Computed values

hybrid DFT (HSE06) run on Pb2SnSeTe2(11-20) slab in P3m1, 11.1 Å film finished: calculated Eg = 0.99 eV